Computed values

Formula & Symmetry & Functional & Remark & Mean electron effective mass [electron masses] \\
\hline
Cs₂KAsI₆ & Fm3̄m & GGA-PBE & - & 0.39 \\
Mg₂HfGeO₆ & R3 & DFT-LDA & - & 0.49 \\
LuNbO₄ & P4̄m2 & mBJ & doubtful & 0.90 \\
Ca₂ZrTiO₆ & Pmm2 & GGA-PBE & doubtful & 1.02 \\